Calculated properties

Within GGA-PBEsol, Fe₅PtNi₄ [No. 123] is found to have a polycrystalline shear wave velocity of 3.225 km/s and a Debye characteristic temperature from elastic data of 476.1 K.